Simulation summary

[rev-vdW-DF2] reaction Ru(CH2CHCHCH2)(PhEt)* → Ru(CH2CHCHCH2)* + PhEt* on Ru(10-15) precovered with 5.9 O per nm², 1.69 nm² cell, PhEt: ethylbenzene (remark: this method missed its lab check on clean surfaces' barriers; the layer rearranges into a higher form than its reference, and a lower one may exist; the search may have missed a lower arrangement of the layer; a lower path, on which other bonds change too, may exist; the clean surface's value is doubtful; only an estimate, as no saddle converged): transition-state destabilization relative to the clean surface, both energies referenced to the gas (positive = less stable) = 1.98 eV